## hydrogenated a-SiCN containing 21 atom % H (Si46N32C26H28 supercell), one Xe atom, at one cell's bottleneck, in a ring of 10 Si, 6 C and 4 N atoms, centred 1.83 Å from the nearest atom of the undisturbed glass, closest contact Xe to H 2.49 Å
rev-vdW-DF2 on r2SCAN+rVV10 geometries results
remark: not checked against measurements; the glass is a bond-switching model; counted from a lower form of the glass
energy barrier for diffusion along the easiest path through the glass (highest point minus lowest-energy site): 1.77 eV

## amorphous indium-gallium oxide (2:1 In:Ga), O atom (bonded to 3 In; 3.40 Å from the defect) at an O vacancy holding one H (charge +1; as H on metal; the missing O was bonded to 2 In and 1 Ga; nearest metals Ga at 2.0 Å, In at 2.1 Å, In at 2.2 Å, In at 3.4 Å and In at 3.6 Å)
r2SCAN results
remark: such values missed their lab check; a learned potential made the glass; includes a lasting rearrangement of the glass
C_Q(¹⁷O): 5.88 MHz
EFG asymmetry parameter η: 0.48

## wurtzite GaN, Mn–As complex (Mn_Ga–As_N), charge state -1, total spin 5/2, approximate point group C3v
HSE06 results
spin population summed over all As atoms: 0.05 electrons
spin population summed over all Ga atoms: 0.15 electrons
spin population summed over all Mn atoms: 4.47 electrons
spin population summed over all N atoms: 0.33 electrons

## diamond cubic Si (Fd-3m), S on Si's site next to Te on Si's site, in its lowest form at each charge
HSE06 results
defect relaxation volume for q = 0: 9.8 Å³
formation energy sensitivity to equibiaxial tensile strain in the (001) plane for the defect with charge 0, ∂E_form/∂ε: -76 meV/%
strain derivative of the defect formation energy for uniaxial stress along [110] (tensile strain positive), charge state 0, minimum over defect orientations: -49 meV/%
maximum ∂E_form/∂ε over orientations, uniaxial tension along [110] with lateral relaxation, charge state 0: -21 meV/%

## rhombohedral BaTiO3 (R3m), Mn substituting for Ba, chemical potentials referenced to the elemental phases
HSE06 results
remark: a hybrid suits this metal reservoir poorly; not checked against measurements
formation energy (E_F = E_g/2): 3.09 eV
thermodynamically stable charge state at E_F = E_VBM + E_g/2: 1 e
formation energy in the +1 charge state with the Fermi level at the valence band maximum: 1.01 eV
formation energy in the 0 charge state with the Fermi level at the valence band maximum: 3.45 eV
formation energy in the -1 charge state with the Fermi level at the valence band maximum: 7.15 eV

## near-interfacial aluminum vacancy in the Al2O3/Al0.25Ga0.75N(0001) system, 3.4 Å into the Al0.25Ga0.75N from interface 1 (Ga-face (0001) Al0.25Ga0.75N against Al2O3), site bonded to 4 N
HSE06 results
remark: one site in one model; the defect moves or rebonds away from this site; a broken-symmetry spin state; this method missed its lab check
trap energy E_T − E_V for the +3/+1 transition, with respect to the Al0.25Ga0.75N valence band: 0.82 eV
conduction band minimum of Al0.25Ga0.75N minus the (+3/+1) charge transition level: 2.90 eV
(+3/+1) charge transition level above the a-Al2O3 VBM: 1.03 eV
E_CBM(a-Al2O3) − ε(+3/+1): 4.40 eV

## clean r-TiO2(110), reaction ZnEt2 → ZnEt* + Et* (dissociative adsorption), cell cross-section 1.15 nm² parallel to the surface
RPBE//r2SCAN+rVV10 results
remark: r2SCAN+rVV10 missed its lab check on barriers; sensitive to the slab's thickness
activation barrier from the adsorbed state: 0.23 eV
E_TS − E(separated reactants): 0.77 eV
ΔE‡_rev: 0.41 eV
E_a,overall (largest energy increase from any state to a later one): 0.77 eV

## reaction Ni(tmeda)Cl2* → Ni(CH3N(CH3)CH2CHN(CH3)CH3)Cl2* + H* on Al/Ni-terminated NiAl(110) precovered with 7.3 CH3 per nm², 1.64 nm² cell, tmeda: tetramethylethylenediamine
r2SCAN+rVV10//rev-vdW-DF2 results
remark: the same calculation in rev-vdW-DF2 missed its lab check on clean surfaces' barriers; may be bound too weakly, as this method favours another spin
reaction barrier measured from the adsorbed reactant: 3.22 eV
transition-state energy referenced to the vapor-phase reactant: 2.24 eV
transition-state destabilisation relative to the clean surface, both energies referenced to the gas (positive = less stable): 1.42 eV

## amorphous indium-gallium oxide (3:1 In:Ga), O atom (neighbours Ga at 1.78 Å (which has 3 O), In at 2.07 Å (6 O), In at 2.22 Å (6 O); H at 2.26 Å; 1.92 Å from the defect) at an O vacancy with one H 3.9 Å away (charge 0; as H on metal; the missing O was bonded to 1 In and 2 Ga; the metals nearest to the vacant site are Ga at 1.4 Å, In at 2.2 Å, In at 2.5 Å, In at 2.6 Å and In at 3.6 Å)
HSE06 on r2SCAN geometries results
remark: a learned potential made the glass; this form is never the stable one in HSE06
integrated s spin density within the atom's PAW sphere: 0.004 electrons
n_p↑ − n_p↓ within the atomic PAW sphere: 0.091 electrons

## (110) face of In0.5Ga0.5As with no preadsorbed species, etch step *GaCl + HCl(g) → *GaCl-Cl + H (on 1 As), where Cl is shared with In (HCl splitting its H-Cl bond; once the site has reacted with 1 HCl), computational cell spanning 1.46 nm² in the surface plane
HSE06-D3(BJ)//r2SCAN+rVV10 results
remark: its k-points omit Γ, so the gap may be too wide; the alloy is an ordered stand-in
calculated band gap of the thin slab before the reaction step, including surface states: 2.01 eV
pre-reaction highest occupied energy level of the slab with respect to vacuum: -5.77 eV
energy of the lowest unoccupied state of the initial slab, referenced to vacuum: -3.76 eV
calculated E_g of the thin slab with adsorbed products, surface states included: 1.99 eV

## zinc-blende GaSb (F-43m), vacancy–Zn complex (v_Sb–Zn_Ga), lowest-energy structure taken separately for each charge
r2SCAN results
remark: not checked against measurements
lowest eigenvalue of the elastic dipole tensor in charge state 0 (positive for lattice expansion): -12.2 eV
second-largest principal component of the elastic dipole tensor for charge state 0 (positive if the defect expands the lattice): -2.7 eV
highest principal component of the elastic dipole tensor, P_max (charge state 0, positive for expansion of the host): -1.6 eV

## gaseous AlH2(SiMe3), name: dihydrido(trimethylsilyl)aluminium
binary-encounter-Bethe (BEB) theory on G0W0 levels//ωB97X-D3(BJ) results
remark: this method missed its lab check
maximum total EI cross section: 17.8 Å²